Computed values

* the reaction NiO(iPr-dad)* → Ni(iPr-dad)* + O* on Ni(111), iPr-dad: 1,4-diisopropyl-1,4-diazabutadiene: r2SCAN+rVV10//rev-vdW-DF2 (remark: this method puts whole depositions too far uphill; its magnetic state may differ from rev-vdW-DF2's) reaction energy at infinite separation of the adsorbed species 0.41 eV
* amorphous In-Ga oxide (In:Ga = 1:5), Ga atom (bonded to 5 O at 1.88 to 2.02 Å) (the lower in coupling of 2 such), defect-free, quenched sample 8: r2SCAN meta-GGA (remark: such values missed their lab check; a learned potential made the glass; the sign means little, as η is near 1) ⁷¹Ga quadrupolar coupling constant C_Q -7.0 MHz, EFG asymmetry parameter η 0.95
* clean Rh(111), band of the up-and-down vibration of H bonded to three Rh (one mode per cell) at the reacting site before the step Cl* + H* → HCl (earlier: HCl dissociates at a bond to H), slab model with a cell area of 1.0 nm²: r2SCAN+rVV10 (remark: not checked against measurements) surface-normal component of the infrared intensity per cell 0.3 km/mol
* sapphire (alumina), Si-on-Al substitution adjacent to a Hf-on-Al substitution, charge +1, spin 1/2, about C3 symmetry, nucleus: O with 4 Al at 1.86 to 1.98 Å, 4.95 Å from the atom with the most spin, mean of 3 alike: r2SCAN on HSE06 geometries (remark: this charge is never the stable one) ¹⁷O nuclear quadrupole coupling e²Qq/h 2.83 MHz, net unpaired spin inside the atomic Voronoi polyhedron 0.004 electrons